First-principles data

Within r²SCAN, the complex formed by Be replacing Ga and a Li interstitial in zinc-blende GaAs (charge state 0) (remark: such values missed their lab check, which had only other elements; one k-point can split like atoms by about 0.3 eV) is found to have an initial-state Ga 2p core-level binding-energy shift relative to the perfect crystal, averaged over 3 atoms 3.2 Å from the defect center of 0.16 eV, an initial-state Ga 2p core-level binding energy shift relative to the pristine crystal for an atom 4.1 Å from the defect center of -0.01 eV and an initial-state Ga 2p core-level binding-energy shift relative to the perfect crystal, averaged over 3 atoms 4.9 Å from the defect center of -0.07 eV.

The complex formed by In replacing Ga and a Li interstitial in wurtzite GaN [P63mc, no. 186] (charge state +1) was studied in r²SCAN (remark: such values missed their lab check, which had only other elements), where its mean Ga 2p BE shift vs. defect-free bulk in the initial-state approximation (2 atoms 2.0 Å from the defect centre, lower-valued of 2 groups at this distance) equals 0.58 eV, its initial-state Ga 2p core-level binding energy shift relative to the pristine crystal for an atom 2.0 Å from the defect center (higher value of 2 inequivalent site types at that distance) equals 0.67 eV, its Ga 2p binding energy shift from the defect-free crystal in the initial-state approximation, for one atom 3.8 Å from the defect centre (lower value of 2 site types at this distance) equals 0.61 eV and its gallium 2p initial-state chemical shift in binding energy, referenced to the perfect lattice and averaged over the 2 atoms in the higher-valued of 2 distinct sets lying 3.8 Å from the centre of the defect equals 0.69 eV.